Simulation summary

HgGeSe in P2₁/m was studied in G₀W₀@HSE06 with spin-orbit coupling, where its inversion energy by G0W0 (negative if inverted) equals 0.25 eV and its margin of the class by G0W0 equals 0.25 eV.

YFe6Ga6 in Immm was studied in r²SCAN, where its bulk modulus equals 124 GPa.

Ba₈SrB₆N₁₂ in Pm3̄m was studied in a photodiode's simulation (drift-diffusion, with HSE06's gap and AMSET on r²SCAN's bands) (remark: for evenly absorbed light, since the calculation absorbs none), where its saturation current density equals 4846.3 A/cm².

Ag₂CdSnSeS₃ (010) in Pc was studied in r²SCAN+rVV10, where its ionization energy equals 6.0 eV.